We ran r2SCAN + Boltzmann transport with a constant mean free path on rutile-type iridium oxide (r2SCAN lattice parameters and atomic positions) (remark: this method missed its lab check) and found that its ordinary low-field Hall coefficient RH for B ∥ a at 295 K (negative for electrons) is 1.61 ×10⁻¹⁰ m³/C, its 295 K low-field ordinary Hall coefficient (B along c, electrons negative, holes positive) is -0.909 ×10⁻¹⁰ m³/C and its orientation-averaged normal Hall coefficient at 295 K (low field, negative for n-type conduction) is 0.773 ×10⁻¹⁰ m³/C.

We ran HSE06 + one-dimensional multiphonon theory on magnesium in an interstitial position (Mg_i) in silicon (spin magnetic moments of 1 and 0 μB in charge states +1 and 0, respectively) (remark: depends on the cell's size; other routes probably dominate; such values missed their lab check badly, and real capture can be far faster) and found that its direct NMP electron capture cross section, 300 K, charge state +1 is 2e-14 cm², its direct NMP electron capture cross section, 150 K, charge state +1 is 3.3e-14 cm², its direct NMP electron capture cross section, 450 K, charge state +1 is 1.6e-14 cm², its electron capture coefficient Cn at room temperature by direct multiphonon capture, initial charge state +1 is 4.1e-07 cm³/s and its apparent activation energy for thermally activated electron capture, from σn(T) near 300 K, capture at charge +1 is -0.02 eV.

We ran rev-vdW-DF2 on Ru(acac)2(CO)2 adsorbed on Al-terminated RuAl(100) (acac: acetylacetonate) (remark: this method missed its lab check) and found that its adsorption energy E_ads (negative = bound) is -4.07 eV and its formation energy relative to Ru(s), CH4(g), H2O(g) and H2(g) is 10.34 eV.

We ran r2SCAN+rVV10 on the reaction O-H* + CoCp(CO)2 → O-Co(CO)2* + CpH (CoCp(CO)2 = dicarbonyl(cyclopentadienyl)cobalt) at a full inhibitor layer of bis(dimethylamino)dimethylsilane (bound by SiMe2(NMe2)2 + H* → SiC4H12N* + C2H7N; 0.7 per nm²) on methylated a-SiO2 (SiOCH model) with 2.8 Si-CH3 and 1.4 OH per nm² (cell footprint 1.45 nm²) (remark: not checked against measurements; one patch of a glass that a learned potential made; the slab may have a lower form) and found that its ETS − E(separated reactants) is 1.59 eV, its activation barrier relative to the adsorbed state is 2.16 eV, its TS energy on the inhibited surface relative to that on the uninhibited surface, each at its best site is 0.48 eV, its reaction energy to the adsorbed products, relative to the separated reactants is 1.12 eV and its overall reaction energy, separated reactants to separated products is 2.19 eV.

When a Ga atom (bonded to 5 O; to 4 O without the defect; 2.96 Å from the defect) at interstitial H (charge -1; as H on metal; nearest metals Zn at 1.6 Å, Ga at 1.9 Å, Zn at 2.3 Å, Ga at 2.8 Å and Ga at 3.0 Å) in amorphous multicomponent oxide with In, Ga and Zn cations in a mole ratio of 2:3:1 is calculated with HSE06 on r2SCAN geometries (remark: such values missed their lab check; a learned potential made the glass; usually not the lowest form at this charge), the ⁷¹Ga quadrupole coupling C_Q (eQV_zz/h) is -21.0 MHz.

We ran RPBE//rev-vdW-DF2 on the reaction H2O* + O* → 2 OH* on Si-terminated tetragonal MoSi2(112) precovered with 14.5 O per nm² (1.24 nm² of surface per periodic cell) (remark: the layer has a lower arrangement that the search missed; the surface itself rearranges; the layer rearranges into a lower form than its reference; may include a further rebuilding of the surface) and found that its transition-state destabilisation relative to the clean surface, both energies referenced to the gas (positive = less stable) is -0.16 eV.

When an O3≡Si• dangling bond near the SiO2/Si(110) interface (4.3 Å into the amorphous SiO2 from interface 2, total charge 0, reaction: Si• + H2 → Si-H + H) is calculated with LC-ωPBE (remark: one path at one site in one model; the same calculation in HSE06 missed its lab check), the energy of the transition state with respect to the neutral dangling bond plus free H2 is 0.66 eV and the reaction energy from isolated reactants to isolated products is 0.25 eV.

We ran r2SCAN+rVV10//rev-vdW-DF2 on splitting of chemisorbed SiCl3CH3 into adsorbed SiCl2CH3 and a chlorine adatom on Si-terminated NiSi2(111) (remark: the same calculation in rev-vdW-DF2 missed its lab check) and found that its activation energy from the adsorbed reactant is 0.82 eV and its apparent activation barrier, referenced to the gas-phase reactant is 0.39 eV.

When Zr on In's site at the antiphase boundary on (110) in indium phosphide (F-43m, No. 216) (after a lateral shift from the ideal structure, charge state +1) is calculated with r2SCAN, the zirconium Bader net charge at the nearest site to the fault plane is 1.67 e, the d_min(Zr–X) at the site nearest the fault plane, X = any neighboring atom is 2.491 Å, the Bader charge of Zr far from the fault is 1.88 e and the Zr nearest-neighbour distance far from the fault plane is 2.533 Å.

When the gas-phase adduct of AlH(CH3)2 with Si2Cl6 preceding the silylation step that forms AlH(SiCl3)(CH3) and SiCl3CH3 (S = 0) is calculated with ωB97M-V//ωB97X-D3(BJ) (remark: not checked against measurements), the H − H(separated reactants) at 298 K is -28.3 kJ mol⁻¹.

We ran DD-r2SCAN on a rhodium atom occupying a zirconium lattice site (Rh_Zr) in monoclinic zirconia (P21/c, No. 14) (spin magnetic moments of 2 and 1 μB in charge states +1 and 0, respectively) (remark: such values missed their lab check) and found that its 0 K emission peak width (FWHM) for capture of a CBM electron by the +1 charge state is 0.51 eV.

We ran r2SCAN+rVV10 on (1,3-cyclohexadiene)(methylcyclopentadienyl)iridium adsorbed on bare Ir(111) (undissociated, 0.98 molecules/nm²) (remark: partly dissociated, with a bond stretched by over 18%) and found that its E_def(surface) is 0.70 eV, its E(adsorbate in adsorbed geometry) − E(relaxed free adsorbate) is 5.33 eV, its interaction term of the adsorption energy, with adsorbate and surface in their deformed geometries is -8.62 eV and its nonlocal vdW term of the adsorption energy is -1.33 eV.

When V3Co (Pm-3n, No. 223) (r2SCAN lattice parameters and atomic positions) is calculated with LAK + Boltzmann transport with a constant mean free path (remark: the same calculation in r2SCAN missed its lab check), the effective carrier density derived from the magnitude of the averaged Hall coefficient at 295 K is 3.70 ×10²² cm⁻³ and the μH(295 K) per nm of mean free path is 1.13 cm²/Vs.

We ran PBEsol at r2SCAN's lattice on B on Si's site next to Hf on Si's site in β-Si3N4 (P63/m) (charge 0, C1 but nearly Cs symmetry, local vibrational mode: the 2nd highest of 3, in a phonon gap) (remark: its lab check passed, but had no case like this; may lie within the host's longitudinal optical band) and found that its mode frequency (harmonic) is 789 1/cm.

We ran rev-vdW-DF2 on an adlayer of acac on Al-terminated θ-CuAl2(001) (1.46 nm² cell, acac: acetylacetonate) (remark: the surface itself rearranges) and found that its surface work function at 1.4 adsorbates/nm² is 3.36 eV, its Bader net charge per adsorbed species (mean) at 1.4/nm² is -2.49 e, its surface work function at 2.7 adsorbates/nm² is 3.21 eV, its Bader net charge per adsorbed species (mean) at 2.7/nm² is -2.58 e, its surface work function at 3.4 adsorbates/nm² is 2.99 eV and its Bader net charge per adsorbed species (mean) at 3.4/nm² is -2.26 e.

When the reaction HfCp(NMe2)3 → Hf(C5H5)(NMe2)2* + NMe2* (HfCp(NMe2)3 = (cyclopentadienyl)tris(dimethylamido)hafnium) at a full inhibitor layer of 1,2,4-triazole (bound by triazole → C2H3N3*; 3.8 per nm²), less one molecule per cell, on bare Ru(0001) surface (cell footprint 1.57 nm²) is calculated with r2SCAN+rVV10 (remark: not checked against measurements; an unconfirmed saddle), the ETS − E(separated reactants) is -0.45 eV, the activation barrier relative to the adsorbed state is 0.89 eV and the TS energy on the inhibited surface relative to that on the uninhibited surface, each at its best site is 2.04 eV.

When substitutional Al on an Ga site with added F near the amorphous Al2O3/amorphous InGaZnO4 interface (within non-crystalline InGaZnO4, 6.3 Å from interface no. 1) is calculated with r2SCAN (remark: one site in one model; not checked against measurements), the F dissociation energy to interstitial F 6.3 Å into a-InGaZnO4, EF at the VBM of a-InGaZnO4 is -1.35 eV and the F binding energy relative to interstitial F 6.3 Å into a-InGaZnO4, positive if bound, EF at midgap of a-InGaZnO4 is -0.57 eV.

We ran r2SCAN+rVV10 on the reaction C3H9OSi* + H* → C3H10OSi at a full inhibitor layer of (dimethylamino)trimethylsilane (bound by SiMe3(NMe2) + H* → SiC3H9* + C2H7N; 3.4 per nm²) on non-crystalline InGaZnO4 with 6.9 surface OH groups per square nanometer (cell footprint 1.16 nm²) (remark: one patch of a glass that a learned potential made; the saddle may be that of another motion; the slab has a lower form) and found that its dTS(H–O) of the bond formed in the reaction is 0.97 Å, its dTS(O–H) of the bond cleaved in the reaction is 2.71 Å, its dTS(O–In) of the bond cleaved in the reaction is 2.29 Å, its dTS(O–Ga) of the bond cleaved in the reaction is 3.08 Å, its minimum possible magnitude of the transition state's imaginary frequency is 188 1/cm and its ZPVE contribution to the activation energy is -0.02 eV.

When the reaction MoO2Cl* + H2 → (MoO2Cl·H2)* (with its H-H bond parted) on TiN(111), with a full layer of O in the places of the next N, and H on one O in three, carrying the product of O-H* + MoO2Cl2 → O-MoO2Cl* + HCl (cell footprint 0.93 nm²) is calculated with r2SCAN+rVV10 (remark: not checked against measurements; other bonds change too), the ETS − E(separated reactants) is 1.78 eV, the largest Ea from a path minimum is 1.97 eV and the reaction energy before product desorption, relative to the separated reactants, with the surface annealed is -1.60 eV.

We ran scalar-relativistic r2SCAN on an isolated pair of neutral Li and I atoms (lowest electronic state found, the interaction energy over the bare nuclei's repulsion) (remark: not checked against measurements) and found that its screening function of the repulsive pair potential at 0.1 Å is 0.462, its screening function of the repulsive pair potential at 0.125 Å is 0.399, its screening function of the repulsive pair potential at 0.15 Å is 0.350, its screening function of the repulsive pair potential at 0.2 Å is 0.278, its screening function of the repulsive pair potential at 0.25 Å is 0.221 and its screening function of the repulsive pair potential at 0.3 Å is 0.176.

We ran r2SCAN+rVV10 on the reaction MoCl5 → MoCl4* + Cl* at a full inhibitor layer of acetylacetone (enol) (bound by Hacac → C5H7O2* + H*; 2.6 per nm²) on clean C54-TiSi2(001) surface (cell footprint 1.57 nm²) (remark: not checked against measurements; other bonds change too; the inhibitors move aside, over an unknown barrier; the slab has a lower form) and found that its reaction energy to the adsorbed products, relative to the separated reactants is -2.37 eV.

We ran PBE0-D3(BJ) on gaseous SnF4(py) (py: pyridine) and found that its Sn-F bond length (central atom to ligand) is 1.907 Å, its Sn-N bond length (central atom to ligand) is 2.247 Å, its IAO charge on the central Sn is 2.12 e and its Bader charge of the central Sn atom is 2.71 e.

We ran r2SCAN ΔSCF on a Ga atom (with a share of the trapped electrons; neighbours O at 1.86, 1.90 and 1.91 Å; nearest metal In at 2.60 Å; 3.02 Å from the defect) at an O vacancy holding one H (charge -1; as H on metal; the missing O was bonded to 1 In, 1 Ga and 1 Zn; nearest metals Ga at 1.7 Å, In at 2.1 Å, Zn at 2.5 Å, Ga at 2.9 Å and Ga at 3.1 Å) in amorphous In-Ga-Zn oxide (In:Ga:Zn = 1:2:1) (remark: not checked against measurements; a learned potential made the glass; it may ionize in a larger cell; metals trap two of the electrons, and in HSE06 such forms are almost never as stable as charge +1; without the cell's charged background, about 0.2 eV higher per unit of positive charge) and found that its Ga 2p core-level binding energy shift relative to the Ga average in the defect-free film is -1.05 eV.

We ran r2SCAN+rVV10 on an unsupported (-111) nanosheet comprising 5 cationic layers of m-HfO2 (P21/c) (H2O adsorbed on both faces, 4 per 44 Å² on each) (remark: not checked against measurements; some molecules are loosely bound and turn easily; sensitive to the arrangement of H) and found that its average bond length of OH bonded to 2 cations on the surface with the lower vacuum level is 2.18 Å, its average Bader charge of OH bridging 2 cations on the termination with the lower vacuum level is -0.69 e, its mean Bader charge of H2O bound to no cations (at the face with the lower vacuum level) is -0.02 e, its mean bond distance of H2O attached to 1 cation on the side with the lower vacuum level is 2.33 Å and its average H2O Bader charge on the termination with the lower vacuum level (species bound to 1 cation) is 0.00 e.

When the gas-phase reaction SiH3(iPr-amd) → SiH3 + iPr-amd (iPr-amd: N,N'-diisopropylacetamidinato) is calculated with a collision-limit estimate on PBE0-D3(BJ) (remark: not checked against measurements), the log10(k∞,max/s⁻¹) at 200 °C is -20.7, the log10(k∞,max/s⁻¹) at 300 °C is -13.7 and the log10(k∞,max/s⁻¹) at 400 °C is -8.8.

We ran r2SCAN on r2SCAN+rVV10 geometries on the reaction Si-Si + HF → Si-F + H-Si of one molecule with one Si-Si bond in Si40O70 model of amorphous SiOₓ with x = 1.75 (one site selected for a low-lying transition state, d(Si–Si) = 2.29 Å, attacked Si with 3 O and 1 Si neighbors, leaving Si with 3 O and 1 Si, ∠ at the latter = 100°, 109° and 120° from this bond) (remark: the same calculation in r2SCAN+rVV10 missed its lab check on reaction energies; the glass is a bond-switching model) and found that its reaction energy ΔE referenced to the isolated molecule and the bare glass, negative if favorable is -1.06 eV.

When pentakis(dimethylamido)tantalum adsorbed on a full inhibitor layer of butanethiol (bound by BuSH → C4H9* + S* + ½ H2; 2.7 per nm²), less one molecule per cell, on bare W(110) surface (cell footprint 1.48 nm²) is calculated with transition-state theory on optB88-vdW//r2SCAN+rVV10 (remark: not checked against measurements; the inhibitors move aside, over an unknown barrier; with estimated vibrations), the Arrhenius activation energy of molecular desorption at 250 °C is 1.34 eV, the log10 of the molecular desorption rate constant in s⁻¹ at 150 °C is 3.7, the log10 of the molecular desorption rate constant in s⁻¹ at 250 °C is 6.8 and the log10 of the molecular desorption rate constant in s⁻¹ at 350 °C is 8.8.

When an H atom (neighbours Ga at 1.58 Å (which has 3 O), Zn at 1.92 Å (3 O); nearest O at 2.53 and 2.62 Å) at an O vacancy holding one H (charge 0; as H on metal; the missing O was bonded to 2 Ga and 1 Zn; nearest metals Ga at 1.9 Å, Ga at 2.0 Å, Zn at 2.1 Å, Ga at 2.6 Å and Zn at 3.1 Å) in amorphous gallium zinc oxide with an atomic Ga:Zn ratio of 2:1 is calculated with r2SCAN (remark: not checked against measurements; a learned potential made the glass; this form is never the stable one in HSE06), the Fermi contact term of the ¹H hyperfine interaction is 6.5 MHz, the principal hyperfine parameter Aii of ¹H (smallest in magnitude) is 5.5 MHz, the A_mid(¹H) (hyperfine principal value of intermediate magnitude) is 5.7 MHz and the ¹H HFCC (largest-magnitude principal component) is 8.3 MHz.

When an O atom (bonded to 1 In, 1 Ga and 1 Zn; 3.48 Å from the defect) at interstitial H (charge +1; as a hydroxyl; nearest metals Zn at 2.5 Å, Zn at 2.6 Å, In at 2.7 Å, In at 3.0 Å and Zn at 3.3 Å) in amorphous multicomponent oxide with In, Ga and Zn cations in a mole ratio of 5:1:6 is calculated with r2SCAN (remark: not checked against measurements; a learned potential made the glass; without the cell's charged background, about 0.2 eV higher per unit of positive charge; with the core hole its sign may differ), the O 1s BE shift (initial state only) vs. mean O BE of the defect-free film is -0.24 eV and the O 1s BE shift (initial state only, same atom, defective minus pristine) is -0.08 eV.

When an isolated neutral Be–Pd atom pair (pair energy minus the sum of the isolated-atom energies, lowest state found) is calculated with scalar-relativistic Hartree-Fock (remark: not checked against measurements), the interatomic potential energy U(r) at r = 1.5 Å is 1.281 eV and the interatomic potential energy U(r) at r = 1.6 Å is 0.236 eV.

When the Langmuir–Hinshelwood step Al(CH3)3Cl* + Rh(PF3)2* → Rh(CH3)(PF3)2* + Al(CH3)2Cl* on Rh(211) is calculated with harmonic transition-state theory on optB88-vdW//rev-vdW-DF2 (remark: the same calculation in rev-vdW-DF2 missed its lab check on barriers; only an estimate, as no saddle converged), the base-10 logarithm of the per-site reverse rate constant in s⁻¹ at 300 °C and unit coverages is -4.3.

When perovskite SrTiO3 with 1 La for Sr and 1 N for O in 8 formula units (lowest arrangement found, stress-free, space group P1, pseudocubic axes a ≤ b ≤ c) is calculated with r2SCAN+rVV10 (remark: not checked against measurements), the a-axis length is 3.888 Å, the lattice constant b is 3.890 Å, the cell length c is 3.927 Å, the volume per formula unit is 59.39 Å³, the average inter-octahedral bond angle at the shared anions is 170.3 deg and the largest deviation of α, β or γ from 90° is 0.1 deg.